Simulation summary

* YLaSeS(11-20) surface [R3m, no. 160], 12.1 Å film: hybrid DFT (HSE06) calculated bandgap 0.00 eV
* Nb2W [I4/mmm], (001) surface, 14.6 Å film: hybrid DFT (HSE06) calculated bandgap 0.00 eV
* Hg3Ce [P63/mmc, no. 194]: SCAN+rVV10 calculated bandgap 0.00 eV
* Ba2MgF6 [I4/mmm], (100) surface, 4.0 Å film: HSE12s+SOC calculated bandgap 8.71 eV